Simulation summary

* In vacancy in the interface region of Al₂O₃ on In-terminated InP(001), 9.4 Å into the InP from interface 2, the lower cation-terminated (001) face of InP against Al2O3, at a site bonded to 4 P: TASK (remark: one site in one model; the defect moves or rebonds away from this site; the same calculation in HSE06 missed its lab check) ε(+1/-3) − E_VBM, InP 0.93 eV